DFT results

- amorphous InGaZnO4 of low density (4.75 g/cm³), O atom (neighbours Zn at 1.87 Å (which has 3 O), Zn at 1.95 Å (4 O), Ga at 2.04 Å (3 O); 2.96 Å from the defect) at an O vacancy (charge 0; the missing O was bonded to 1 In and 2 Ga; nearest metals Ga at 1.5 Å, In at 1.9 Å, Ga at 2.7 Å, Zn at 3.2 Å and Zn at 3.3 Å), 1 eV broadening, energy scale calibrated to ZnO's measured peak: r²SCAN with a full core hole (remark: not checked against measurements; a learned potential made the glass) oxygen K-edge photoabsorption cross section at peak 1 of 3 0.95 Mb, absolute height of the 2nd of 3 peaks in the oxygen K-edge absorption spectrum 0.92 Mb, O K-edge XANES peak cross-section (peak 3 of 3) 0.77 Mb